First-principles data

α-cristobalite SiO$_2$ (101) with silanol number α$_{OH}$ = 4.9 nm⁻² (single silanols), N atom (in F4H2NW; bonded to 2 H and W) of the adsorbed product of the step O-WF5* + NH3 → O-WF4(NH2)* + HF (earlier: WF6 binds at O-H and loses F as HF), θ = 0.61 nm⁻²
functional: r2SCAN ΔSCF on r2SCAN+rVV10 geometries
remark: its lab check passed, but had no case like this; the product may have lower forms
binding energy E$_b$ of the nitrogen 1s level with respect to the vacuum level of the surface without adsorbates (calibrated to one measured line): 404.68 eV

AlN(0001) with 0.75 ML NH$_2$ and 0.25 ML NH$_3$ together capping every top Al atom, surface N atom (bonded to 3 H and Al; donating an H bond to Br, donating 2 H bonds to N; 0.1 Å below the adsorbate-free surface's top heavy atom) beside reacted HBr (split into Br (with no bond to the surface) and H (on N)), θ = 1.00 nm⁻²
functional: PBEsol ΔSCF on r2SCAN+rVV10 geometries
remark: its lab check passed, but had no case like this; the slab has an unscreened polarization field; the slab's own field lowers the top's lines by roughly 0.55 eV against the substrate's; other products may be lower
binding energy E$_b$ of the nitrogen 1s level with respect to the vacuum level of the surface without adsorbates (calibrated to one measured line): 402.90 eV
N 1s relative binding energy (substrate line set to zero): 2.05 eV

OH-terminated amorphous HfO$_2$ (6.7 OH nm⁻²), N atom (bonded to 2 C and Si) of intact adsorbed SiH3(NiPr2), θ = 0.84 nm⁻²
functional: r2SCAN ΔSCF on r2SCAN+rVV10 geometries
remark: its lab check passed, but had no case like this; one small patch, and a learned potential made the glass
binding energy E$_b$ of the nitrogen 1s level with respect to the vacuum level of the surface without adsorbates (calibrated to one measured line): 402.97 eV

gaseous bis(tert-butylimido)bis(dimethylamido)molybdenum (Mo(NtBu)2(NMe2)2), N atom (bonded to 2 C and Mo; one of 2 alike), isolated molecule
functional: PBEsol ΔSCF on r2SCAN+rVV10 geometries
remark: its lab check passed, but lacked some of these elements
binding energy E$_b$ of the nitrogen 1s level with respect to the vacuum level on a scale anchored to one measured peak: 403.24 eV
N 1s chemical shift referenced to the nitrogen atom bonded to 3 H in the free NH$_3$ molecule: -2.28 eV

bare monoclinic ZrO2(-111), N atom (bonded to 2 C and Hf; one of 2 alike) of intact adsorbed Hf(NEtMe)4, coverage 0.75 per nm²
functional: r2SCAN ΔSCF on r2SCAN+rVV10 geometries
remark: its lab check passed, but had no case like this
binding energy E$_b$ of the nitrogen 1s level with respect to the vacuum level of the surface without adsorbates (calibrated to one measured line): 402.10 eV

clean TiN(100) surface, surface N atom (bonded to 5 Ti; level with the surface's top heavy atom; one of 13 alike)
functional: PBEsol ΔSCF on r2SCAN+rVV10 geometries
remark: its lab check passed, but had no case like this
BE(N 1s) relative to the Fermi edge with single-line experimental calibration: 397.05 eV
N 1s relative binding energy (substrate line set to zero): -0.39 eV

β-Si3N4(0001) with 6.0 NH2 and 6.0 NH per nm², surface N atom (bonded to 2 H and Si, and to Al of the adsorbate; donating an H bond to N; level with the adsorbate-free surface's top heavy atom) beside intact adsorbed AlMe2Cl, coverage 0.67 per nm²
functional: r2SCAN ΔSCF on r2SCAN+rVV10 geometries
remark: its lab check passed, but had no case like this
binding energy E$_b$ of the nitrogen 1s level with respect to the vacuum level of the surface without adsorbates (calibrated to one measured line): 402.85 eV
N 1s relative binding energy (substrate line set to zero): 2.43 eV
initial-state contribution to the substrate-referenced nitrogen 1s binding-energy shift: 1.70 eV
N 1s XPS shift due to final-state effects, measured from the substrate's own peak: 0.73 eV

Ru(0001), with a full layer of H in fcc hollows, N atom (bonded to 2 H and N, and to Ru of the surface) of intact adsorbed N2H4, coverage 0.99 per nm²
functional: RPBE ΔSCF on r2SCAN+rVV10 geometries
BE(N 1s) relative to the Fermi edge with single-line experimental calibration: 400.35 eV